Compound & Symmetry & Case & Functional & Result \\
\hline
YMgTl & P-62m & (10-10) surface, ending in Mg over Tl & DFT (r2SCAN) & electron work function 3.95 eV \\
alpha-silicon nitride & - & Ge replacing Si, Wyckoff position 6c at (0.08, 0.51, 0) & DD-RSH-CAM & ε(0/2−) − E$_v$ 5.88 eV; E$_c$ − ε(0/2−) 1.42 eV \\
Cu3Al & P4/mmm & (111) surface, ending in Cu3Al over Cu3Al & DFT (r2SCAN) & E$_{surf}$ 1.47 J/m² \\
Rb2SbBr6 & Fm-3m & (331) surface, ending in 2 Br (out of RbBr3) over RbBr (out of RbBr3) and Sb & r2SCAN+rVV10 & Br surface-atom displacement along the outward normal, referenced to the slab center -0.07 Å \\